## ZrHfSrBaO₆ (space group #129)
r2SCAN0 results
calculated smallest direct gap: 6.111 eV